| formula | symmetry | functional | remark | energy of mixing ΔE$_{mix}$ (reference states: K$_{2}$BiNbO$_{6}$ and Na$_{2}$BiNbO$_{6}$, both in space group Fm-3m) [meV/atom] |
|---|---|---|---|---|
| KNaBiNbO6 | F-43m | PW91 | doubtful: it includes the strain energy of another functional's geometry | 1.659 |